monoclinic HfO₂, La-S pair (La_Hf–S_O), charge -1, on the O site with 3 Hf at 2.04 to 2.14 Å, atom: Hf with 6 O at 2.06 to 2.23 Å and 1 S at 2.42 Å, 2.4 Å from the defect by HSE06 ΔSCF on r2SCAN geometries (remark: such values missed their lab check, which had only other elements; the frozen core may make Hf's shifts 10 to 20% too large) => core-level Hf 4f binding-energy shift (relative to the perfect crystal) -0.48 eV
orthorhombic Hf0.5Zr0.5O2 between W(001) electrodes with 6.0 more O per nm², Hf atom (bonded to 6 O at 2.01 to 2.23 Å; 2.1 Å from the defect's centre; 3.1 Å into the orthorhombic Hf0.5Zr0.5O2 from the electrode's outer plane that the polarization points away from) at an O vacancy (1.4 Å outside the electrode's outer plane that the polarization points away from) in a stack by LAK ΔSCF on r2SCAN geometries (remark: atoms' shifts narrowly missed their lab check; one small model of the interface; the stack has a lower, rebuilt form; atoms move off their sites; the defect has rebonded away from its first site; the frozen core made Hf's shifts 21% too large in test molecules) => core-level Hf 4f binding-energy shift (relative to the same atom without the defect) -0.23 eV
(001)-oriented monoclinic HfO₂ on amorphous SiO₂, Hf atom (bonded to 6 O at 2.04 to 2.31 Å; 2.0 Å from the defect's centre; 3.9 Å into the monoclinic HfO2 from the interface) at an O vacancy (charge -2; 2.5 Å into the monoclinic HfO2 from the interface) in a stack by r2SCAN ΔSCF on HSE06 geometries (remark: atoms' shifts narrowly missed their lab check; one small model of the interface; the frozen core made Hf's shifts 21% too large in test molecules) => core-level Hf 4f binding-energy shift (relative to the mean line inside the monoclinic HfO2 without the defect) -2.28 eV
orthorhombic Hf₀.₅Zr₀.₅O₂(100) slab supported on non-crystalline SiO₂, Hf atom (bonded to 6 O at 2.00 to 2.19 Å; 2.4 Å from the defect's centre; 3.4 Å into the orthorhombic Hf0.5Zr0.5O2 from the interface) at an O vacancy (charge +2; 4.5 Å into the orthorhombic Hf0.5Zr0.5O2 from the interface) in a stack by HSE06 ΔSCF (remark: atoms' shifts narrowly missed their lab check; one small model of the interface; the alloy is an ordered stand-in; the frozen core made Hf's shifts 21% too large in test molecules) => core-level Hf 4f binding-energy shift (relative to the same atom without the defect) 0.02 eV